Simulation summary

## near-interfacial O vacancy in the am-Al$_{2}$O$_{3}$/ZnO(11-20) heterostructure, 5.6 Å into the ZnO from interface 2, at a site bonded to 4 Zn
hybrid DFT (HSE06) results
remark: one site in one model; a metastable level; this method missed its lab check
E$_{t}$ − E$_{v}$ (+2/+1), ZnO: 1.92 eV
E$_{c}$ − E(+2/+1), ZnO: 0.61 eV
thermodynamic charge-state transition energy (+2/+1) measured from the valence band top of amorphous Al$_{2}$O$_{3}$: 2.48 eV
E$_{C}$ − E$_{t}$ (+2/+1, a-Al$_{2}$O$_{3}$): 2.96 eV
E$_{t}$ − E$_{v}$ (+1/0), ZnO: 1.38 eV
E$_{c}$ − E(+1/0), ZnO: 1.15 eV